Calculated properties

Q: What does LAK on r2SCAN geometries give for a Ga atom (neighbours O at 1.82, 1.86 and 1.93 Å; nearest metal Ga at 2.78 Å; 1.76 Å from the defect) with the most spin in its sphere at an O vacancy (charge +1; the missing O was bonded to 2 Ga; nearest metals Ga at 1.8 Å, Ga at 1.9 Å, Ga at 2.6 Å, Ga at 3.6 Å and Ga at 3.6 Å) in amorphous Ga2O3 (remark: not checked against measurements; a learned potential made the glass; the structure isn't a minimum in HSE06; the isotropic part lacks core polarization; this form is never the stable one in HSE06)?
A: The isotropic average Tr(A)/3 of the ⁶⁹Ga hyperfine tensor is 2097 MHz, the principal ⁶⁹Ga hyperfine coupling constant of smallest magnitude is 2017 MHz, the intermediate-magnitude ⁶⁹Ga A-tensor principal component is 2018 MHz and the largest-magnitude principal value of the ⁶⁹Ga hyperfine tensor is 2255 MHz.

Q: What does r²SCAN give for a Ga atom (neighbours O at 1.86, 1.92, 1.92 and 1.94 Å; nearest metal Ga at 2.83 Å; 2.12 Å from the defect) at an O vacancy (charge +1; the missing O was bonded to 3 Ga and 1 Zn; nearest metals Ga at 1.7 Å, Ga at 2.1 Å, Ga at 2.1 Å, Zn at 2.7 Å and Ga at 3.5 Å) in amorphous oxide of Ga and Zn in the atomic ratio 5:1 (remark: not checked against measurements; a learned potential made the glass; this method's Ga and In couplings were 30 to 70% too small in two measured radicals; the isotropic part lacks core polarization; this form is never the stable one in HSE06)?
A: The isotropic average Tr(A)/3 of the ⁶⁹Ga hyperfine tensor is 209 MHz, the principal ⁶⁹Ga hyperfine coupling constant of smallest magnitude is 178 MHz, the intermediate-magnitude ⁶⁹Ga A-tensor principal component is 183 MHz and the largest-magnitude principal value of the ⁶⁹Ga hyperfine tensor is 265 MHz.

Q: What does r²SCAN give for a Ga atom (neighbours O at 1.84, 1.84, 1.85 and 1.87 Å; nearest metal Zn at 2.95 Å; 2.94 Å from the defect) at interstitial H (charge 0; as H on metal; nearest metals Zn at 1.8 Å, Zn at 1.8 Å, Ga at 2.9 Å, Ga at 2.9 Å and Zn at 3.2 Å) in amorphous In-Ga-Zn oxide (In:Ga:Zn = 1:3:6) (remark: a learned potential made the glass; the structure isn't a minimum in HSE06; this method's Ga and In couplings were 30 to 70% too small in two measured radicals; the isotropic part lacks core polarization; this form is never the stable one in HSE06)?
A: The isotropic average Tr(A)/3 of the ⁶⁹Ga hyperfine tensor is -36.1 MHz, the principal ⁶⁹Ga hyperfine coupling constant of smallest magnitude is -34.4 MHz, the intermediate-magnitude ⁶⁹Ga A-tensor principal component is -36.7 MHz and the largest-magnitude principal value of the ⁶⁹Ga hyperfine tensor is -37.3 MHz.

Task: estimate the r²SCAN result for a Ga atom (neighbours O at 1.81, 1.81 and 1.85 Å; nearest metal Zn at 2.62 Å; 2.45 Å from the defect) with the most spin in its sphere at an O vacancy holding one H (charge 0; as H on metal; the missing O was bonded to 3 In and 1 Ga; nearest metals In at 1.8 Å, In at 2.4 Å, Ga at 2.5 Å, In at 3.5 Å and In at 3.6 Å) in amorphous indium gallium zinc oxide with an atomic ratio of In:Ga:Zn = 2:1:1 (remark: not checked against measurements; a learned potential made the glass; this method's Ga and In couplings were 30 to 70% too small in two measured radicals; the isotropic part lacks core polarization; this form is never the stable one in HSE06).
Answer: isotropic average Tr(A)/3 of the ⁶⁹Ga hyperfine tensor 971 MHz, principal ⁶⁹Ga hyperfine coupling constant of smallest magnitude 906 MHz, intermediate-magnitude ⁶⁹Ga A-tensor principal component 909 MHz and largest-magnitude principal value of the ⁶⁹Ga hyperfine tensor 1099 MHz

Q: What does r²SCAN give for a Ga atom (neighbours O at 1.84, 1.88, 1.99, 1.99 and 2.05 Å; nearest metal Ga at 2.78 Å; 4.8 Å from the defect) at an O vacancy (charge +1; the missing O was bonded to 3 Ga; nearest metals Ga at 1.8 Å, Ga at 1.8 Å, Ga at 2.0 Å, Ga at 3.3 Å and Ga at 3.5 Å) in amorphous oxide of In and Ga in the atomic ratio 1:5 (remark: not checked against measurements; a learned potential made the glass; this method's Ga and In couplings were 30 to 70% too small in two measured radicals; the isotropic part lacks core polarization; this form is never the stable one in HSE06)?
A: The isotropic average Tr(A)/3 of the ⁶⁹Ga hyperfine tensor is 42.1 MHz, the principal ⁶⁹Ga hyperfine coupling constant of smallest magnitude is 39.1 MHz, the intermediate-magnitude ⁶⁹Ga A-tensor principal component is 39.2 MHz and the largest-magnitude principal value of the ⁶⁹Ga hyperfine tensor is 48.0 MHz.

Task: estimate the HSE06 on r2SCAN geometries result for a Ga atom (neighbours O at 1.87, 1.87, 1.88 and 1.93 Å; nearest metal Ga at 3.05 Å; 4.06 Å from the defect) at an O vacancy (charge +1; the missing O was bonded to 1 In and 2 Ga; nearest metals Ga at 1.7 Å, In at 2.0 Å, Ga at 2.4 Å, Zn at 2.7 Å and Ga at 3.6 Å) in amorphous indium gallium zinc oxide with an atomic ratio of In:Ga:Zn = 1:2:1 (remark: not checked against measurements; a learned potential made the glass; this method's Ga and In couplings were 30 to 70% too small in two measured radicals; the isotropic part lacks core polarization; this form is never the stable one in HSE06).
Answer: isotropic average Tr(A)/3 of the ⁶⁹Ga hyperfine tensor 54.9 MHz, principal ⁶⁹Ga hyperfine coupling constant of smallest magnitude 52.8 MHz, intermediate-magnitude ⁶⁹Ga A-tensor principal component 53.0 MHz and largest-magnitude principal value of the ⁶⁹Ga hyperfine tensor 58.9 MHz

Task: estimate the LAK on r2SCAN geometries result for a Ga atom (neighbours O at 1.82, 1.82 and 1.86 Å; nearest metal Zn at 2.93 Å; 1.79 Å from the defect) at an O vacancy (charge +1; the missing O was bonded to 1 In and 2 Ga; nearest metals Ga at 1.8 Å, Ga at 1.9 Å, In at 2.7 Å, Zn at 3.4 Å and In at 3.5 Å) in amorphous indium gallium zinc oxide with an atomic ratio of In:Ga:Zn = 1:3:2 (remark: not checked against measurements; a learned potential made the glass; the isotropic part lacks core polarization; this form is never the stable one in HSE06).
Answer: isotropic average Tr(A)/3 of the ⁶⁹Ga hyperfine tensor 805 MHz, principal ⁶⁹Ga hyperfine coupling constant of smallest magnitude 753 MHz, intermediate-magnitude ⁶⁹Ga A-tensor principal component 756 MHz and largest-magnitude principal value of the ⁶⁹Ga hyperfine tensor 906 MHz

Task: estimate the LAK on r2SCAN geometries result for a Ga atom (neighbours O at 1.87, 1.90, 1.92, 1.93 and 1.98 Å; nearest metal Ga at 2.70 Å; 4.94 Å from the defect) at an O vacancy (charge +1; the missing O was bonded to 1 In, 1 Ga and 1 Zn; nearest metals In at 2.3 Å, Zn at 2.6 Å, Zn at 2.8 Å, Ga at 2.9 Å and In at 3.1 Å) in low-density amorphous InGaZnO4 (5.24 g/cm³) (remark: not checked against measurements; a learned potential made the glass; it may ionize in a larger cell; the isotropic part lacks core polarization; this form is never the stable one in HSE06).
Answer: isotropic average Tr(A)/3 of the ⁶⁹Ga hyperfine tensor 84.9 MHz, principal ⁶⁹Ga hyperfine coupling constant of smallest magnitude 82.0 MHz, intermediate-magnitude ⁶⁹Ga A-tensor principal component 82.2 MHz and largest-magnitude principal value of the ⁶⁹Ga hyperfine tensor 90.4 MHz

Q: What does HSE06 on r2SCAN geometries give for a Ga atom (neighbours O at 1.86, 1.89, 2.00, 2.03, 2.08 and 2.24 Å; nearest metal Ga at 2.77 Å; 4.28 Å from the defect) at interstitial H (charge 0; as H on metal; nearest metals Ga at 2.0 Å, Ga at 2.7 Å, Ga at 2.8 Å, Ga at 3.0 Å and Ga at 3.1 Å) in amorphous In-Ga oxide (In:Ga = 1:2) (remark: a learned potential made the glass; this method's Ga and In couplings were 30 to 70% too small in two measured radicals; the isotropic part lacks core polarization; this form is never the stable one in HSE06)?
A: The isotropic average Tr(A)/3 of the ⁶⁹Ga hyperfine tensor is 14.8 MHz, the principal ⁶⁹Ga hyperfine coupling constant of smallest magnitude is 13.9 MHz, the intermediate-magnitude ⁶⁹Ga A-tensor principal component is 13.9 MHz and the largest-magnitude principal value of the ⁶⁹Ga hyperfine tensor is 16.6 MHz.

Q: What does HSE06 on r2SCAN geometries give for a Ga atom (neighbours O at 1.79, 1.83 and 1.85 Å; nearest metal Ga at 2.88 Å; 1.65 Å from the defect) at an O vacancy (charge +1; the missing O was bonded to 3 Ga; nearest metals Ga at 1.6 Å, Ga at 1.9 Å, Ga at 2.4 Å, Zn at 3.5 Å and Zn at 3.7 Å) in amorphous Ga-Zn oxide (Ga:Zn = 1:2) (remark: not checked against measurements; a learned potential made the glass; this method's Ga and In couplings were 30 to 70% too small in two measured radicals; the isotropic part lacks core polarization; this form is never the stable one in HSE06)?
A: The isotropic average Tr(A)/3 of the ⁶⁹Ga hyperfine tensor is 906 MHz, the principal ⁶⁹Ga hyperfine coupling constant of smallest magnitude is 849 MHz, the intermediate-magnitude ⁶⁹Ga A-tensor principal component is 853 MHz and the largest-magnitude principal value of the ⁶⁹Ga hyperfine tensor is 1017 MHz.

Task: estimate the LAK on r2SCAN geometries result for a Ga atom (neighbours O at 1.82, 1.84 and 1.86 Å; nearest metal Ga at 2.91 Å; 1.68 Å from the defect) with the most spin in its sphere at an O vacancy (charge +1; the missing O was bonded to 2 Ga and 1 Zn; nearest metals Ga at 1.7 Å, Ga at 1.8 Å, Zn at 2.2 Å, Zn at 3.0 Å and Ga at 3.0 Å) in amorphous oxide of Ga and Zn in the atomic ratio 2:1 (remark: not checked against measurements; a learned potential made the glass; the isotropic part lacks core polarization; this form is never the stable one in HSE06).
Answer: isotropic average Tr(A)/3 of the ⁶⁹Ga hyperfine tensor 1501 MHz, principal ⁶⁹Ga hyperfine coupling constant of smallest magnitude 1433 MHz, intermediate-magnitude ⁶⁹Ga A-tensor principal component 1435 MHz and largest-magnitude principal value of the ⁶⁹Ga hyperfine tensor 1636 MHz

Task: estimate the HSE06 on r2SCAN geometries result for a Ga atom (neighbours O at 1.80, 1.82 and 1.84 Å; nearest metal Zn at 2.77 Å; 1.89 Å from the defect) with the most spin in its sphere at an O vacancy (charge +1; the missing O was bonded to 2 Ga and 2 Zn; nearest metals Ga at 1.9 Å, Zn at 1.9 Å, Zn at 2.5 Å, Zn at 3.0 Å and Ga at 3.1 Å) in amorphous oxide of Ga and Zn in the atomic ratio 1:1 (remark: not checked against measurements; a learned potential made the glass; this method's Ga and In couplings were 30 to 70% too small in two measured radicals; the isotropic part lacks core polarization; this form is never the stable one in HSE06).
Answer: isotropic average Tr(A)/3 of the ⁶⁹Ga hyperfine tensor 995 MHz, principal ⁶⁹Ga hyperfine coupling constant of smallest magnitude 944 MHz, intermediate-magnitude ⁶⁹Ga A-tensor principal component 947 MHz and largest-magnitude principal value of the ⁶⁹Ga hyperfine tensor 1094 MHz